Simulation summary

C₆N₆O₃ in P2₁ / HSE06+D3(BJ) / computed energy gap: 3.66 eV
intermetallic Ru₂In₃Pb in Pmna / DFT (PBEsol) / computed energy gap: 0.00 eV
intermetallic Ti₈AgPdZn₂ in I4/mmm, +1% [001] uniaxial strain, lateral dimensions fixed / r2SCAN meta-GGA / computed energy gap: 0.00 eV
HfTaNb₂Ni₄Si₈ in I4mm, opposite spins on successive (110) layers / r2SCAN meta-GGA / computed energy gap: 0.00 eV
silane in C2/c / mBEEF / computed energy gap: 7.05 eV
intermetallic La₄Ag₃Au in P4/mmm / BEEF-vdW / computed energy gap: 0.00 eV
bismuth oxyselenide in I4/mmm, under uniaxial strain of -1.5% in the [100] direction / r2SCAN meta-GGA / computed energy gap: 0.80 eV
intermetallic Pd₃CoPtNi₇ in Pmm2 / optB86b-vdW / computed energy gap: 0.00 eV